monoclinic hafnium dioxide [P2<sub>1</sub>/c, monoclinic], Sr replacing Hf paired with N replacing O (Sr<sub>Hf</sub>–N<sub>O</sub>), charge +3, on the O site with 3 Hf at 2.04 to 2.14 Å, atom: Sr with 8 O at 2.18 to 3.05 Å and 1 N at 2.71 Å, part of the defect by r²SCAN => QTAIM atomic charge of Sr in the ground state 1.59 e